Calculated properties

Within PET-MAD-S 1.6 (machine-learned potential), W4Te5S3 (Cm) (remark: doubtful: it includes the strain energy of another functional's geometry) is found to have a ΔH_mix relative to WS2 (P63/mmc) and WTe2 (P63/mmc) of 28.66 meV atom⁻¹.